{"formula": "diamond cubic Si", "case": "Zn–Ni complex (Zn(Si)–Ni(i)), charge 0, spin 1, about C3v symmetry, nucleus: Si with 4 Si at 2.34 to 2.37 Å and 1 Ni at 2.59 Å, 2.59 Å from the atom with the most spin, mean of 3 alike", "xc": "HSE06", "remark": "the ground state is unsure", "Voronoi spin population of the atom [electrons]": -0.004, "site-projected net spin of s character (PAW sphere) [electrons]": -0.001, "l = 1 component of the spin population in the atom's PAW sphere [electrons]": -0.003, "d-orbital spin population in the atom's PAW sphere [electrons]": 0.003}
{"formula": "amorphous In-Ga oxide (In:Ga = 3:1)", "case": "Ga atom (bonded to 5 O; 2.61 Å from the defect) at an O vacancy (charge +2; the missing O was bonded to 3 In and 1 Ga; nearest metals In at 2.1 Å, In at 2.2 Å, In at 2.6 Å, Ga at 2.6 Å and In at 3.6 Å)", "xc": "r2SCAN", "remark": "not checked against measurements; a learned potential made the glass; without the cell's charged background, about 0.2 eV higher per unit of positive charge; with the core hole its sign may differ", "Ga 1s binding energy shift in the initial-state approximation, relative to the Ga mean in the pristine film [eV]": -0.04, "Ga 1s BE shift (initial state only, same atom, defective minus pristine) [eV]": 0.06}
{"formula": "N2* → 2 N* on NH-precovered Ru(10-15) (8.9 NH/nm²)", "case": "A = 1.35 nm²", "xc": "harmonic transition-state theory on RPBE//rev-vdW-DF2", "remark": "the barrier may be too high, as the path starts above the reactants' lowest state; the reactant is unbound in this method, so this means little", "lg(k_fwd/s⁻¹) at 200 °C": -2.3, "lg(k_fwd/s⁻¹) at 300 °C": 0.1, "lg(k_fwd/s⁻¹) at 400 °C": 1.8}
{"formula": "amorphous Ga2O3 network", "case": "one Ne atom, at one cell's bottleneck, in a ring of 5 Ga and 5 O atoms, centred 1.52 Å from the nearest atom of the undisturbed glass, closest contact Ne to O 2.22 Å", "xc": "r²SCAN+rVV10", "remark": "not checked against measurements; a learned potential made the glass; bonds of the glass change", "Ea for permeation (highest transition state on the easiest route through the glass vs. the free gas) [eV]": 2.30, "migration barrier from the lowest-energy site to the highest saddle point on the most favorable path through the glass [eV]": 2.41, "zero-point vibrational energy correction to the permeation barrier height [eV]": 0.04}
{"formula": "amorphous gallium zinc oxide with an atomic Ga:Zn ratio of 1:5", "case": "O atom (bonded to 4 Zn at 1.88 to 2.05 Å), defect-free, melt-quenched sample 5", "xc": "HSE06 on r²SCAN geometries", "remark": "such values missed their lab check; a learned potential made the glass", "oxygen-17 quadrupolar coupling C_Q [MHz]": 2.75}
{"formula": "free-standing (100) slab of polar orthorhombic (Pca21) HfO2 with 6 cation layers", "case": "polar axis c, 1×2 cell, bare, doped with 1 Al for Hf and 1 F for O per 51 Å² cell, dopants in the middle layers", "xc": "one-shot HSE06 on r²SCAN+rVV10 orbitals and geometries", "remark": "not checked against measurements; the doped film is only metastable; includes a rearrangement of a face", "solution energy per aluminum atom, corundum and HF in, monoclinic HfO2 and H2O out [eV per Al]": -0.180}
{"formula": "a shorted capacitor of polar (Pca21) ZrO2 (111) between Ru(0001) electrodes", "case": "6 cation planes thick, hcp Ru strained to fit the film, abrupt single-domain model, polarization counted from cubic fluorite, with 1/2 O removed for each outermost cation at its top interface, polarized away from the top interface, at the interface that the polarization points away from", "xc": "r²SCAN+rVV10", "remark": "not checked against measurements", "areal density of contacts between oxygen in the film and ruthenium in the electrode [per nm²]": 6.6, "shortest O(film)–Ru(electrode) distance [Å]": 2.07, "average O–Ru contact length (O in the film, Ru in the electrode) [Å]": 2.19, "areal density of contacts between zirconium in the film and ruthenium in the electrode [per nm²]": 35.0, "shortest Zr(film)–Ru(electrode) distance [Å]": 2.76, "average Zr–Ru contact length (Zr in the film, Ru in the electrode) [Å]": 3.25}
{"formula": "outward hopping of atomic Si at the Ir(111) facet", "case": "1.7 Si/nm², subsurface (2.15–4.3 Å) → surface, most stable sites", "xc": "r²SCAN+rVV10 on rescaled rev-vdW-DF2 geometries", "remark": "not checked against measurements; metastable, as a structure with a displaced host atom lies over 1 eV lower; the saddle leads to a state with a displaced host atom; not the effective barrier, as the route passes a lower minimum that would trap the atom", "saddle-point energy relative to the initial site, ZPE not included [eV]": 0.04}
{"formula": "amorphous ZrO2 on amorphous Al2O3", "case": "O atom (bonded to 3 Zr at 2.03 to 2.19 Å; 2.3 Å from the defect's centre; 1.5 Å into the amorphous ZrO2 from the interface) at an O vacancy (charge 0; 0.1 Å into the amorphous Al2O3 from the interface) in a stack", "xc": "HSE06", "remark": "one small model of the interface", "ground-state O partial charge from intrinsic atomic orbitals [e]": -0.77}
{"formula": "Si2N2O", "sg": "Cmc21", "case": "B–N complex (B(Si)–N(O)), charge +2, C1 symmetry, local vibrational mode: the highest of 2, shared by the defect's B and N", "xc": "RPBE at r²SCAN's lattice", "remark": "its lab check passed, but had no case like this; the ground state's spin is unsure", "harmonic frequency [cm⁻¹]": 1438}
{"formula": "bare W(110)", "case": "Zr atom (bonded to 4 Cl, and to 4 W of the surface) of intact adsorbed ZrCl4, coverage 0.88 per nm²", "xc": "PBEsol ΔSCF on r²SCAN+rVV10 geometries", "remark": "not checked against measurements; partly dissociated, with a bond stretched by over 18%; less sure for a transition metal in a compound", "XPS chemical shift of Zr 3d5/2 vs. Zr bonded to 4 Cl in ZrCl4(g) (adsorbate-free surface work function added) [eV]": -4.46}
{"formula": "MoCl5 adsorbed on Mo(321) precovered with 7.2 CH3 per nm²", "case": "1.11 nm² cell", "xc": "r²SCAN+rVV10//rev-vdW-DF2", "remark": "the same calculation in rev-vdW-DF2 missed its lab check on clean surfaces; the layer rearranges into a higher form than its reference, and a lower one may exist; an adsorbed state may be short-lived; it may split as it lands; the search may have missed a lower arrangement of the layer", "change in E_ads with respect to the pristine surface (positive = less strongly bound) [eV]": 4.48}